First-principles data

polar orthorhombic ZrO2 (space group 29) with cation-site Y at 6.25% and compensating O vacancies on 1.56% of the O sublattice, in-plane lattice fixed to the polar phase's (001) plane at 0% biaxial strain, most stable orientation of this phase, one Zr30Y2O63 special quasirandom structure / r2SCAN+rVV10 / mean Bader charge of Y 2.24 e / mean Bader charge of Zr 2.69 e / mean Bader charge of O -1.35 e